First-principles data

- tetragonal Bi3AgNi4Ca2 [No. 115]: DFT-PBEsol density of states within about 0.2 eV of the Fermi level 0.558 states/eV per atom
- cubic Ag3Ta [No. 221]: DFT-PBEsol density of states within about 0.2 eV of the Fermi level 1.790 states/eV per atom, mean Fermi velocity 2.194 10⁵ m/s
- tetragonal Al2Ir2FeMnTi2 [No. 115]: r²SCAN+rVV10 density of states within about 0.2 eV of the Fermi level 0.541 states/eV per atom, spin polarisation near the Fermi level 2.18 %, largest spin moment on one atom 3.589 μB
- tetragonal MgNb2 [No. 139]: OFR2 density of states within about 0.2 eV of the Fermi level 1.223 states/eV per atom, mean Fermi velocity 2.982 10⁵ m/s
- trigonal Si5C3Ge2 [No. 156]: DFT-PBEsol density of states within about 0.2 eV of the Fermi level 0.294 states/eV per atom
- SrPbZrVO6 [F-43m], on the lattice of SrCaZrVO6: DFT (r2SCAN) density of states within about 0.2 eV of the Fermi level 0.327 states/eV per atom, spin polarisation near the Fermi level 100 %, largest spin moment on one atom 0.964 μB
- sudovikovite (PtSe2): LAK density of states within about 0.2 eV of the Fermi level 0.096 states/eV per atom
- trigonal Mo2TaS5Te [No. 156]: vdW-DF2 density of states within about 0.2 eV of the Fermi level 0.358 states/eV per atom
- La2NiLiGe4 [Amm2]: mBEEF density of states within about 0.2 eV of the Fermi level 0.319 states/eV per atom
- rock-salt TiC [Fm-3m], +0.5% uniaxial strain along [110]: hybrid DFT (HSE06) density of states within about 0.2 eV of the Fermi level 0.092 states/eV per atom
- AlB2-type TaB2 [P6/mmm]: r²SCAN-L density of states within about 0.2 eV of the Fermi level 0.352 states/eV per atom, mean Fermi velocity 8.491 10⁵ m/s
- monoclinic MoTi3Si4 [No. 6]: DFT-PBEsol density of states within about 0.2 eV of the Fermi level 0.592 states/eV per atom
- tetragonal TiZr2Si2 [No. 127]: DFT-PBEsol density of states within about 0.2 eV of the Fermi level 0.994 states/eV per atom
- hexagonal Ag2Nb [No. 191]: OFR2 density of states within about 0.2 eV of the Fermi level 0.280 states/eV per atom, mean Fermi velocity 5.583 10⁵ m/s
- monoclinic Sn3AgNi3 [No. 8]: AM05 density of states within about 0.2 eV of the Fermi level 0.527 states/eV per atom
- orthorhombic TiWSe4 [No. 65]: GFN1-xTB (tight binding) density of states within about 0.2 eV of the Fermi level 1.438 states/eV per atom
- tetragonal Pd2PtSc [No. 123]: r²SCAN-L density of states within about 0.2 eV of the Fermi level 0.726 states/eV per atom, mean Fermi velocity 3.739 10⁵ m/s
- tetragonal Cd2Pd5Cu [No. 139]: DFT (r2SCAN) density of states within about 0.2 eV of the Fermi level 0.554 states/eV per atom
- hexagonal Ga2Ni4LuLa [No. 187]: WC density of states within about 0.2 eV of the Fermi level 0.578 states/eV per atom
- cubic AlCr6P [No. 200]: DFT-PBEsol density of states within about 0.2 eV of the Fermi level 0.642 states/eV per atom, shear modulus (Hill average) 154.3 GPa, Young's modulus (Hill average) 384.6 GPa, elastic constant C11 488.0 GPa, elastic constant C12 135.2 GPa, elastic constant C44 141.1 GPa
- monoclinic NiPd2RuSi4 [No. 6], uniaxial [010] strain of +0.5%: DFT (r2SCAN) density of states within about 0.2 eV of the Fermi level 0.220 states/eV per atom, energy relative to the unstrained cell 0.150 meV/atom, uniaxial stress, positive in tension 0.583 GPa
- tetragonal Ga2Pd2RhIrHf2 [No. 115], keeping the Hf2IrRhCo2Ga2 lattice: DFT (LDA) density of states within about 0.2 eV of the Fermi level 0.556 states/eV per atom
- tetragonal PtLaPO [No. 129]: DFT-PBEsol density of states within about 0.2 eV of the Fermi level 0.346 states/eV per atom
- BaPd2Si2 [P4/nmm]: DFT-PBEsol density of states within about 0.2 eV of the Fermi level 0.554 states/eV per atom, shear modulus (Hill average) 33.71 GPa, Young's modulus (Hill average) 88.82 GPa, elastic constant C11 153.8 GPa, elastic constant C12 44.29 GPa, elastic constant C13 67.19 GPa
- SnGe3S4 [Pmmm], at 1 GPa: r²SCAN+rVV10 density of states within about 0.2 eV of the Fermi level 0.025 states/eV per atom
- rhombohedral GaNi6Ca2C [No. 166]: BLYP density of states within about 0.2 eV of the Fermi level 0.340 states/eV per atom
- CoNi2Zn [P4/mmm]: WC density of states within about 0.2 eV of the Fermi level 0.867 states/eV per atom, mean Fermi velocity 3.034 10⁵ m/s, spin polarisation near the Fermi level -57.53 %, largest spin moment on one atom 1.703 μB
- B2 NiAl [Pm-3m]: DFT-PBEsol density of states within about 0.2 eV of the Fermi level 0.409 states/eV per atom, mean Fermi velocity 7.426 10⁵ m/s
- tetragonal SnRh6Cr [No. 123]: rVV10 density of states within about 0.2 eV of the Fermi level 0.856 states/eV per atom, spin polarisation near the Fermi level 18.01 %, largest spin moment on one atom 1.369 μB
- orthorhombic Al3CuNi4 [No. 47]: SG4 density of states within about 0.2 eV of the Fermi level 0.582 states/eV per atom
- tetragonal RuZr2Ge2 [No. 127], uniaxial [110] strain of -0.5%: HSEsol density of states within about 0.2 eV of the Fermi level 0.226 states/eV per atom, energy relative to the unstrained cell 0.413 meV/atom, uniaxial stress, positive in tension -1.529 GPa
- trigonal GeSiC [No. 164], -3.6% isotropic strain within the (0001) plane: rev-vdW-DF2 density of states within about 0.2 eV of the Fermi level 0.169 states/eV per atom, energy relative to the unstrained cell 43.58 meV/atom, mean in-plane stress, positive in tension -13.79 GPa